Formula  Symmetry  System  Theory  Remark  Result
K5CuO2(O2)  Cccm, no. 66  (111) face  r2SCAN+U  perhaps lowered by a distortion  surface energy σ 0.43 J m-2
Rb5SnP3  Pnma, no. 62  -  r²SCAN  -  electronic contribution to the dielectric constant from r2SCAN 4.98
CaYAl6  P4/mmm, no. 123  spin-orbit: if heavy  r²SCAN  -  electrical resistivity of a square nanowire 8 nm wide at 300 K (r2SCAN, with any SOC correction) 29.9 μΩ·cm
YTaB4  P6/mmm, no. 191  spin-orbit: if heavy  the Boltzmann equation for a metal (r2SCAN, scaled by Ziman's formula, with PBEsol's spin-orbit correction)  -  ρph(77 K) from Ziman's formula (r2SCAN, with any SOC correction) 0.69 μΩ·cm
CdAu2SnS4  P-1, no. 2  temperature: 300  HSE  -  phonon thermal conductivity along c at 300 K from Boltzmann transport calculations with the HSE06 hybrid functional 2.59 W/mK
barium hexafluorostannate  R-3, no. 148  element: Sn  r2SCAN, harmonic  -  r2SCAN wavenumber of the lowest Γ-point optical phonon (negative when imaginary) 97 cm⁻¹; highest Γ-point phonon frequency without LO-TO splitting (r2SCAN) 575 cm⁻¹; minimum r2SCAN phonon frequency at cell-doubling zone-boundary points (negative if imaginary) 54 cm⁻¹; max. imag. phonon freq. (r2SCAN, listed as negative, 0 if none) 0 cm⁻¹; highest r2SCAN phonon frequency 602 cm⁻¹; average phonon frequency (r2SCAN) 257 cm⁻¹
WMo3O6  P1  -  r2SCAN+U  -  ΔEf -1.80 eV per atom
Nb6IrSi  F4_132, no. 210  (110) face  r²SCAN  -  surface energy σ 2.64 J m-2
TaVIr2Si2  P-4m2, no. 115  -  r²SCAN  -  net spin moment 0.00 μ_B/atom
B-tantalum(V) oxide  -  -  r2SCANh  without LO-TO splitting  highest Γ-point phonon frequency 974 cm⁻¹
TiTa4W4Sn  R3m, no. 160  -  r²SCAN  -  D_calc 15.77 g/cm3; energy relative to competing phases 83 meV/atom; atomisation energy per atom 7.24 eV per atom; density of states at the Fermi level 0.75 per eV per atom
Ta2B2C  R-3m  spin-orbit: if heavy  Eliashberg theory (on r2SCAN's linear response, with PBEsol's spin-orbit correction)  -  clean-limit coherence length (r2SCAN, with any SOC correction) 90 nm; relative spread of the superconducting gap over the Fermi surface (r2SCAN, with any SOC correction) 34 %; λep⟨(ħω)²⟩ in r²SCAN, including any correction for spin–orbit coupling 1309 meV²
monoclinic tantalum(IV) telluride  C2/m, no. 12  (20-1) face  r2SCAN+rVV10  -  surface energy σ 0.22 J m-2
MgAl2GeN4  Pmn2_1, no. 31  -  DD-r2SCANH with spin-orbit coupling  -  DD-r2SCANH minimum direct gap minus fundamental gap 0.00 eV
Ac2HPO2  Cmcm, no. 63  -  r2SCAN+D4  -  V/N 19.2 Å^3/atom
V2ReMn  P4/mmm, no. 123  -  r2SCAN, with independent particles  -  optical constant k of the film at 365 nm 3.37; film n at 365 nm 3.77
Sn4O7  P42/m  -  r2SCANh  -  calculated bandgap energy 1.18 eV
CaGaB3O7  Cmme, no. 67  -  r²SCAN  -  bulk modulus K 193 GPa
ZnGa2GeN4  Pmn2_1, no. 31  temperature: 300  HSE  -  lattice thermal conductivity along the most conductive direction at 300 K from the Boltzmann transport equation with HSE06 97.81 W/mK; direction-averaged LTC in the isotopically pure limit at 300 K (phonon BTE at the HSE06 level) 101.35 W/mK; four-phonon scattering fraction for heat-carrying phonons at 300 K (BTE, HSE06) 3.3 %; MFP below which phonons contribute 50% of κ_lat at 300 K (HSE06, BTE) 608.3 nm; HSE06 lattice thermal conductivity in the a direction at 300 K from the phonon BTE 89.29 W/mK; HSE06 phonon thermal conductivity in the b direction at 300 K from Boltzmann transport theory 91.90 W/mK
Mg2CdV2O8  P21/c  temperature: 300  Boltzmann equation in the hybrid HSE06  -  average κL at 300 K (HSE06, BTE) 1.80 W/mK; lowest directional lattice thermal conductivity at 300 K from the Boltzmann transport equation with HSE06 1.55 W/mK; ratio of κL along the most conductive direction to that along the least conductive at 300 K (Boltzmann transport, HSE06) 1.47; average phonon linewidth-to-frequency ratio at 300 K from the Boltzmann transport equation with HSE06 4.85 %; wave-like tunneling fraction of κL at 300 K from the Boltzmann transport equation with HSE06 27.68 %
NbTe2  C2/m  -  r²SCAN  -  V/N 27.5 Å^3/atom
Na3SbSe3  P213  -  r2SCAN+rVV10  -  net spin moment 0.00 μ_B/atom
Rb2Tl2HgMn5Te8  Pccm, no. 49  -  r2SCAN+rVV10  -  net spin moment 0.00 μ_B/atom
Na2Pd5P3  C2/c, no. 15  (201) face  r²SCAN  -  surface energy σ 0.73 J m-2
Re3Ni  Pm-3m, no. 221  element: Ni  r2SCAN, harmonic  -  RMS displacement of Ni along one axis at 298 K (r2SCAN) 0.059 Å
MgHfSb2O8  Immm, no. 71  -  DD-r2SCANH with spin-orbit coupling  -  DD-r2SCANH minimum direct gap minus fundamental gap 0.00 eV
BeAl2GeN4  I-42m, no. 121  temperature: 300  r²SCAN  -  lattice thermal conductivity along the most conductive direction at 300 K (BTE, r2SCAN) 87.35 W/mK; Tr(κL)/3 of the isotopically pure material at 300 K (BTE, r2SCAN functional) 95.63 W/mK; four-phonon contribution to the total scattering rate of heat-carrying phonons at 300 K (BTE, r2SCAN) 1.7 %; MFP below which phonons contribute 50% of κ_lat at 300 K (r²SCAN, BTE) 187.1 nm; lattice thermal conductivity along the a axis at 300 K from the Boltzmann transport equation with r2SCAN 87.35 W/mK; BTE-calculated b-direction phonon thermal conductivity κph at 300 K in r2SCAN 87.35 W/mK
TaW2B  Cmcm, no. 63  -  r²SCAN  -  bulk modulus K 313 GPa
MnCo3  R-3m  -  r²SCAN  -  D_calc 8.32 g/cm3; energy relative to competing phases 57 meV/atom; atomisation energy per atom 4.42 eV per atom; density of states at the Fermi level 0.57 per eV per atom
MgTe9  C2  -  HSE  -  calculated min. direct gap 1.05 eV
TlYNi2O7  Imma, no. 74  -  r2SCAN+U  -  calculated min. direct gap 1.10 eV
W23Si44Bi8As2  Pmmm  -  r²SCAN  -  D_calc 10.03 g/cm3; energy relative to competing phases 24 meV/atom; atomisation energy per atom 5.61 eV per atom; density of states at the Fermi level 0.16 per eV per atom